Calculated properties

According to B3LYP-D4/C-PCM, the first transition state in the aqueous cleavage of the Si-As bond of SiF3-AsH2 (a cluster model of arsenic-doped silicon) by water (3 further explicit waters, in pure water, associative path; at this point: Si-O forms) has a silicon–arsenic separation along the bond to the leaving group of 2.351 Å, an absolute value of the imaginary frequency of 124 cm-1, a length of the forming Si–O bond of 2.286 Å and a ∠(forming bond, bond to LG) of 83 °. According to harmonic transition-state theory on optB88-vdW//rev-vdW-DF2, Al(C$_2$H$_5$)$_3$Br* → Al(C$_2$H$_5$)$_3$* + Br* on the Al-terminated D0₂₃ ZrAl$_3$(110) surface (remark: the same calculation in rev-vdW-DF2 missed its lab check on barriers) has a log10 k$_{fwd}$ (s⁻¹) at 200 °C of 8.9, a log10 k$_{fwd}$ (s⁻¹) at 300 °C of 9.7, a log10 k$_{fwd}$ (s⁻¹) at 400 °C of 10.2 and a common logarithm of the rate constant of the back reaction in s⁻¹ per site, at 300 °C and unit coverages of 7.0. At the r²SCAN ΔSCF on r²SCAN+rVV10 geometries level, a surface Hf atom (bonded to 5 O and N, and to N of the adsorbate; 1.2 Å below the adsorbate-free surface's top heavy atom) beside intact adsorbed pyridine on aminated monoclinic HfO$_2$(001) (bridging NH$_2$: 3.8 nm⁻², bridging OH: 3.8 nm⁻²) (0.95 nm⁻² coverage) (remark: its lab check passed, but had no case like this; the surface is metastable, as it has a lower form; less sure for a transition metal in a compound) shows a binding energy offset of the hafnium 4f7/2 photoemission peak from the substrate's own peak of -0.13 eV, a Hf 4f7/2 initial-state shift vs. the substrate line of -0.21 eV and a final-state (screening) contribution to the Hf 4f7/2 binding energy shift from the substrate line of 0.08 eV. At the hybrid DFT (HSE06) level, a nearest-neighbor C$_\text{O}$–W$_\text{Hf}$ pair in HfZrO$_4$ (Pc) (polar orthorhombic phase, Hf and Zr in alternate (001) planes, charge +1, spin 1/2, on the O site with 2 Hf and 1 Zr at a mean 2.11 Å, about C1 symmetry, nucleus: W with 1 C at 1.85 Å and 6 O at 1.99 to 2.28 Å, part of the defect, 1.85 Å from the atom with the most spin) (remark: transition-metal guests' couplings missed their lab check; this charge is never the stable one; the orbital term is left out, and may be large; the isotropic part lacks core polarization; in a test radical the isotropic part was over 25% off the all-electron value) shows an anisotropic ¹⁸³W hyperfine coupling constant b (A∥ = a + 2b) of -9.18 MHz.